{"compound": "BaAgGa₂Al", "space_group": "I4̄m2", "method": "r2SCAN", "principal component of the electric field gradient at the gallium site [×10²¹ V/m²]": -2.73, "Ga-site field-gradient asymmetry parameter": 0.25, "magnitude of e²qQ/h at the Ga site [MHz]": 11.3, "highest Ga NQR frequency [MHz]": 5.69, "principal component of the electric field gradient at the aluminum site [×10²¹ V/m²]": -1.16, "Al-site field-gradient asymmetry parameter": 0.00}
{"compound": "Sr₂Au₃Ga₄Bi", "space_group": "P4̄m2", "method": "r2SCAN", "spectral width of the hyperbolic regime [eV]": 0.00, "mean ε2 over 800–2500 nm (interband only, no Drude term)": 47}
{"compound": "ScRh₃Ga₂", "space_group": "Cmmm", "method": "r2SCAN", "4p orbital population per Ga atom (occupied states)": 2.1, "band center ε_4p − EF of occupied Ga states [eV]": -4.06}
{"compound": "RuC₄O₄ (ruthenium tetracarbonyl)", "space_group": "Ibam", "method": "r2SCAN+rVV10", "remark": "elastically unstable", "elastic modulus c44 [GPa]": 2.1, "elastic modulus c55 [GPa]": 3.5, "elastic modulus c66 [GPa]": -0.7}
{"compound": "CoV₅(PO₄)₆", "space_group": "P1", "method": "r2SCAN+U", "mean net atomic charge of Co from Bader analysis [e]": 1.52, "mean net atomic charge of V from Bader analysis [e]": 2.09, "mean net atomic charge of P from Bader analysis [e]": 3.90, "mean net atomic charge of O from Bader analysis [e]": -1.47}
{"compound": "GdCuAs₂", "space_group": "P4/nmm", "method": "r2SCAN", "average Bader volume of Gd [Å3]": 17.0, "average Bader volume of Cu [Å3]": 12.9, "average Bader volume of As [Å3]": 23.1}
{"compound": "PbU₂Se₅", "space_group": "P2₁/c", "method": "HSE06", "theoretical Eg (direct) [eV]": 1.68}
{"compound": "monoclinic Na4P4O12·4H2O", "space_group": "P21/c", "method": "r2SCAN", "conduction-band effective mass [m_e]": 0.55}
{"compound": "CsK₃Zn₄Cl₁₂", "space_group": "R32", "method": "r2SCAN+rVV10", "volume per atom [A^3/atom]": 35.0}
{"compound": "TlH₂Cl₃", "space_group": "C2/c", "method": "r2SCAN shifted to the HSE06 gap with spin–orbit coupling", "lowest photon energy with direct absorption coefficient α_dir ≥ 1 μm⁻¹ [eV]": 5.18, "theoretical absorption onset relative to the band gap [eV]": 0.18, "lowest photon energy with direct absorption coefficient α_dir ≥ 10 μm⁻¹ [eV]": 5.23, "linear absorption coefficient (direct transitions, 589 nm) [per μm]": 0.00, "η_max of an ideal 0.5 μm thick solar cell (direct transitions only) [%]": 0.0}
{"compound": "Pb₂Cu₇(AsO₄)₆", "space_group": "P1̄", "method": "r2SCAN", "E_f [eV atom⁻¹]": -1.17}
{"compound": "LaY₂Bi₃", "space_group": "Immm", "method": "r2SCAN+rVV10", "unscreened Drude plasma frequency ħω_p [eV]": 1.79, "position of the lowest plasmon resonance [eV]": 12.62, "solar energy absorption of an opaque layer [%]": 59, "luminous transmittance of a 10 nm thick film [%]": 33, "spectral width of the hyperbolic regime [eV]": 0.00, "mean ε2 over 800–2500 nm (interband only, no Drude term)": 9.7}